Computed values

## the reaction Ni(dmap)2* → Ni(dmap)* + dmap* on Ni/Si-terminated NiSi(111) precovered with 13.0 Si per nm², 1.54 nm² cell, dmap: 1-dimethylamino-2-propoxide
harmonic transition-state theory on r2SCAN+rVV10//rev-vdW-DF2 results
remark: the same calculation in rev-vdW-DF2 missed its lab check on clean surfaces' barriers; the search may have missed a lower arrangement of the layer
log10 k_f(200 °C) in s⁻¹: 11.1
log10 k_f(300 °C) in s⁻¹: 11.4
log10 k_f(400 °C) in s⁻¹: 11.5
log10 of the reactive sticking coefficient at 300 °C: 0.0

## the reaction Ni(CH2CHCH2)(CH2CHCH)* → Ni(CH2CHCH2)* + CH2CHCH* on Al-terminated NiAl(100)
harmonic transition-state theory on r2SCAN+rVV10//rev-vdW-DF2 results
remark: the same calculation in rev-vdW-DF2 missed its lab check on barriers
log10 k_f(200 °C) in s⁻¹: 4.5
log10 k_f(300 °C) in s⁻¹: 6.1
log10 k_f(400 °C) in s⁻¹: 7.2
log10 of the reverse rate constant in s⁻¹ at 300 °C, per site at unit coverages: 3.5

## Al(N(CH3)2)I(ads) → Al(N(CH3)2)(ads) + I(ads) on D0₂₃ ZrAl3(110) (Al-terminated)
harmonic transition-state theory on optB88-vdW//rev-vdW-DF2 results
remark: the same calculation in rev-vdW-DF2 missed its lab check on barriers
log10 k_f(200 °C) in s⁻¹: 8.2
log10 k_f(300 °C) in s⁻¹: 8.9
log10 k_f(400 °C) in s⁻¹: 9.5
log10 of the reverse rate constant in s⁻¹ at 300 °C, per site at unit coverages: 12.0

## scission of surface-bound Mo(C6H6)2 into surface-bound Mo(C6H6) and C6H6 on Mo(110) predosed with O to 11.4 atoms/nm², 1.75 nm² surface supercell
harmonic transition-state theory on optB88-vdW//rev-vdW-DF2 results
remark: the same calculation in rev-vdW-DF2 missed its lab check on clean surfaces' barriers; includes a transfer of charge that depends on the cell, and is probably overstated; the layer has a lower arrangement that the search missed; the path may rise further; only an estimate, as no saddle converged
log10 k_f(200 °C) in s⁻¹: 5.8
log10 k_f(300 °C) in s⁻¹: 6.9
log10 k_f(400 °C) in s⁻¹: 7.7

## the reaction cyclo[CH(SiH3)CHCHCHCH]* → (Cp)* + SiH3* on Si-terminated ZrSi2(021) (axes c < a < b)
harmonic transition-state theory on rev-vdW-DF2 results
remark: this method missed its lab check on barriers
log10 k_f(200 °C) in s⁻¹: 3.8
log10 k_f(300 °C) in s⁻¹: 5.3
log10 k_f(400 °C) in s⁻¹: 6.4
log10 of the reverse rate constant in s⁻¹ at 300 °C, per site at unit coverages: -1.6
log10 of the reactive sticking coefficient at 300 °C: -1.2

## AlHI* → AlH* + I*, Al/Cu-terminated θ-CuAl2(101)
harmonic transition-state theory on RPBE//rev-vdW-DF2 results
log10 k_f(200 °C) in s⁻¹: 8.2
log10 k_f(300 °C) in s⁻¹: 8.8
log10 k_f(400 °C) in s⁻¹: 9.3
log10 of the reverse rate constant in s⁻¹ at 300 °C, per site at unit coverages: 8.1

## elementary step NH3* → NH2* + H* on the Ru(0001) surface precovered by 3.1 Me-amd nm⁻², 1.59 nm² cell, Me-amd: N,N'-dimethylacetamidinate
harmonic transition-state theory on r2SCAN+rVV10//rev-vdW-DF2 results
remark: the same calculation in rev-vdW-DF2 missed its lab check on clean surfaces' barriers
log10 k_f(200 °C) in s⁻¹: 1.5
log10 k_f(300 °C) in s⁻¹: 3.5
log10 k_f(400 °C) in s⁻¹: 5.0
log10 of the reverse rate constant in s⁻¹ at 300 °C, per site at unit coverages: -1.9
common logarithm of the reaction probability per surface collision from the gas phase at 300 °C, layer blocking not included: -7.3

## reaction C6H6* → cyclo[CCHCHCHCHCH]* + H* on Si-terminated tetragonal WSi2(112) precovered with 14.5 Si per nm², 1.24 nm² surface supercell
harmonic transition-state theory on optB88-vdW//rev-vdW-DF2 results
remark: the same calculation in rev-vdW-DF2 missed its lab check on clean surfaces' barriers; the layer rearranges into a lower form than its reference; an adsorbed state may be short-lived; the search may have missed a lower arrangement of the layer
log10 k_f(200 °C) in s⁻¹: 2.9
log10 k_f(300 °C) in s⁻¹: 4.8
log10 k_f(400 °C) in s⁻¹: 6.1

## Mo(NH3)I2* dissociation to Mo(NH2)I2* and H* on the Mo/N termination of β-Mo2N(001)
harmonic transition-state theory on rev-vdW-DF2 results
remark: this method missed its lab check on barriers; the barrier may be too low, as DFT didn't follow the whole path
log10 k_f(200 °C) in s⁻¹: 3.9
log10 k_f(300 °C) in s⁻¹: 5.5
log10 k_f(400 °C) in s⁻¹: 6.6

## reaction Rh(EtCp)* → Rh* + (EtCp)* on Rh(100)
harmonic transition-state theory on rev-vdW-DF2 results
remark: this method missed its lab check on barriers; DFT didn't follow the whole path
log10 k_f(200 °C) in s⁻¹: 2.5
log10 k_f(300 °C) in s⁻¹: 4.1
log10 k_f(400 °C) in s⁻¹: 5.3
log10 of the reverse rate constant in s⁻¹ at 300 °C, per site at unit coverages: 1.3

## splitting of surface-bound HfNBr into surface-bound HfBr and one nitrogen adatom on the hafnium/nitrogen-terminated (100) face of HfN
harmonic transition-state theory on r2SCAN+rVV10//rev-vdW-DF2 results
remark: the same calculation in rev-vdW-DF2 missed its lab check on barriers
log10 k_f(200 °C) in s⁻¹: -23.1
log10 k_f(300 °C) in s⁻¹: -16.9
log10 k_f(400 °C) in s⁻¹: -12.5
log10 of the reverse rate constant in s⁻¹ at 300 °C, per site at unit coverages: 7.6

## the reaction Mo((CH3)3CN)2(N(CH3)2)2* → Mo(CH3C(CH2)(CH3)N)((CH3)3CN)(N(CH3)2)2* + H* on Mo/Si-terminated tetragonal MoSi2(110)
harmonic transition-state theory on RPBE//rev-vdW-DF2 results
remark: the reactant is unbound in this method, so this means little
log10 k_f(200 °C) in s⁻¹: 2.7
log10 k_f(300 °C) in s⁻¹: 4.4
log10 k_f(400 °C) in s⁻¹: 5.6

## the reaction Ir(chd)* → Ir* + chd* on Ir(100), chd: 1,3-cyclohexadiene
harmonic transition-state theory on optB88-vdW//rev-vdW-DF2 results
remark: the same calculation in rev-vdW-DF2 missed its lab check on barriers; the barrier may be too low, as DFT didn't follow the whole path; the saddle is mainly another motion than the bond's breaking
log10 k_f(200 °C) in s⁻¹: 1.7
log10 k_f(300 °C) in s⁻¹: 3.5
log10 k_f(400 °C) in s⁻¹: 4.8
log10 of the reverse rate constant in s⁻¹ at 300 °C, per site at unit coverages: 3.5

## the reaction COH* → CO* + H* on Al/Cu-terminated η2-CuAl(001) (axes b < c < a)
harmonic transition-state theory on RPBE//rev-vdW-DF2 results
log10 k_f(200 °C) in s⁻¹: 6.5
log10 k_f(300 °C) in s⁻¹: 7.6
log10 k_f(400 °C) in s⁻¹: 8.4
log10 of the reverse rate constant in s⁻¹ at 300 °C, per site at unit coverages: -4.8

## the reaction CH3C(C)CH3* → CH3C(C)CH2* + H* on Al/Ru-terminated RuAl(110)
harmonic transition-state theory on optB88-vdW//rev-vdW-DF2 results
remark: the same calculation in rev-vdW-DF2 missed its lab check on barriers
log10 k_f(200 °C) in s⁻¹: 5.8
log10 k_f(300 °C) in s⁻¹: 6.9
log10 k_f(400 °C) in s⁻¹: 7.7
log10 of the reverse rate constant in s⁻¹ at 300 °C, per site at unit coverages: 4.7

## CH3CH(CH3)OH(ads) → CH3CH(CH3)O(ads) + H(ads) on Ti5Si3(0001) with mixed Si/Ti termination
harmonic transition-state theory on RPBE//rev-vdW-DF2 results
remark: the program warned about an electronic state; the saddle is mainly another motion than the bond's breaking
log10 k_f(200 °C) in s⁻¹: 7.8
log10 k_f(300 °C) in s⁻¹: 8.5
log10 k_f(400 °C) in s⁻¹: 8.9
log10 of the reverse rate constant in s⁻¹ at 300 °C, per site at unit coverages: -12.0
log10 of the reactive sticking coefficient at 300 °C: -4.3

## SiF(CH3)2* dissociation into SiFCH3* and CH3* on Pt(111)
harmonic transition-state theory on optB88-vdW//rev-vdW-DF2 results
remark: the same calculation in rev-vdW-DF2 missed its lab check on barriers
log10 k_f(200 °C) in s⁻¹: 6.7
log10 k_f(300 °C) in s⁻¹: 7.6
log10 k_f(400 °C) in s⁻¹: 8.3
log10 of the reverse rate constant in s⁻¹ at 300 °C, per site at unit coverages: 3.0

## Ni(PF3)* → Ni* + PF3* step on aluminum-terminated Ni2Al3(10-11)
harmonic transition-state theory on RPBE//rev-vdW-DF2 results
remark: the barrier may be too low, as DFT didn't follow the whole path; an earlier saddle may be higher
log10 k_f(200 °C) in s⁻¹: 3.1
log10 k_f(300 °C) in s⁻¹: 4.9
log10 k_f(400 °C) in s⁻¹: 6.1

## the reaction CH2OH* → CHOH* + H* on Si/Ti-terminated C54-TiSi2(131) (axes a < b < c)
harmonic transition-state theory on rev-vdW-DF2 results
remark: this method missed its lab check on barriers
log10 k_f(200 °C) in s⁻¹: 4.6
log10 k_f(300 °C) in s⁻¹: 6.0
log10 k_f(400 °C) in s⁻¹: 7.0
log10 of the reverse rate constant in s⁻¹ at 300 °C, per site at unit coverages: 7.3

## surface step SiH4* → SiH3* + H* on the Ni termination of δ-Ni2Si(100) (cell axes b < a < c) covered beforehand with 2.9 PF3 per nm², 1.05 nm² surface supercell
harmonic transition-state theory on r2SCAN+rVV10//rev-vdW-DF2 results
remark: the same calculation in rev-vdW-DF2 missed its lab check on clean surfaces' barriers
log10 k_f(200 °C) in s⁻¹: 13.0
log10 k_f(300 °C) in s⁻¹: 13.1
log10 k_f(400 °C) in s⁻¹: 13.1
common logarithm of the reaction probability per surface collision from the gas phase at 300 °C, layer blocking not included: 0.0

## reaction AlH3(N(CH3)3)* → AlH3* + N(CH3)3* on Al-terminated Al3Ti(110) precovered with 10.0 Cl per nm², 1.4 nm² surface supercell
harmonic transition-state theory on r2SCAN+rVV10//rev-vdW-DF2 results
remark: the same calculation in rev-vdW-DF2 missed its lab check on clean surfaces' barriers; the surface itself rearranges; an adsorbed state may be short-lived; it may split as it lands; the layer has a lower arrangement that the search missed; the barrier may be too high, as the path starts above the reactants' lowest state; the saddle has no imaginary mode on a rigid slab; the layer rearranges into a higher form than its reference, and a lower one may exist; may include a further rebuilding of the surface; may be too fast, as any rise to the separated fragments isn't counted
log10 k_f(200 °C) in s⁻¹: -7.5
log10 k_f(300 °C) in s⁻¹: -3.8
log10 k_f(400 °C) in s⁻¹: -1.2

## the reaction Ir(cyclo[CCHCHCHCH])(CO)2* → Ir(CO)2* + cyclo[CCHCHCHCH]* on Al/Ir-terminated IrAl(110)
harmonic transition-state theory on rev-vdW-DF2 results
remark: this method missed its lab check on barriers; an adsorbate's ring lies on the surface, and has nearly left its metal
log10 k_f(200 °C) in s⁻¹: 2.8
log10 k_f(300 °C) in s⁻¹: 4.6
log10 k_f(400 °C) in s⁻¹: 5.9

## reaction Co(acac)3* → Co(CH3C(O)CHC(CH2)O)(acac)2* + H* on Si-terminated CoSi2(111) precovered with 4.0 I per nm², 1.49 nm² cell, acac: acetylacetonate
harmonic transition-state theory on RPBE//rev-vdW-DF2 results
remark: may be too fast, as any rise to the separated fragments isn't counted; the reactant is unbound in this method, so this means little
log10 k_f(200 °C) in s⁻¹: -7.3
log10 k_f(300 °C) in s⁻¹: -3.9
log10 k_f(400 °C) in s⁻¹: -1.5

## hydrogen transfer from adsorbed C2H2 to the Si-terminated HfSi(210) surface (b < c < a setting) to form adsorbed CHC
harmonic transition-state theory on rev-vdW-DF2 results
remark: this method missed its lab check on barriers; the barrier may be too low, as DFT didn't follow the whole path
log10 k_f(200 °C) in s⁻¹: 1.8
log10 k_f(300 °C) in s⁻¹: 3.9
log10 k_f(400 °C) in s⁻¹: 5.4
log10 of the reverse rate constant in s⁻¹ at 300 °C, per site at unit coverages: 7.4
log10 of the reactive sticking coefficient at 300 °C: 0.0